Simulation summary

Formula	Space group	Case	Theory	Work function [eV]
Nb2CS MAX phase	P63/mmc	(10-11) surface, ending in Nb over C	r²SCAN	3.51
ThRhSn	P-62m, No. 189	(10-10) surface plane, half a plane of ThRhSn termination above Sn	r²SCAN	3.84